DFT results

[transition-state theory on r²SCAN+rVV10] amorphous SiO2 with 4.1 OH per nm², tetrakis(dimethylamido)molybdenum adsorbed on a full inhibitor layer of (dimethylamino)trimethylsilane (bound by SiMe3(NMe2) + H* → SiC3H9* + C2H7N; 2.8 per nm²), less one molecule per cell,, 1.45 nm² cell, gas at 10 Pa (remark: not checked against measurements; one patch of a glass that a learned potential made; the slab has a lower form; with estimated vibrations): log10 θeq of the intact molecule at 250 °C, neglecting reactions = -8.8